## W2Ta2S7Te in P3m1, #156
r2SCAN+D3(BJ) results
volume: 20 Å³/atom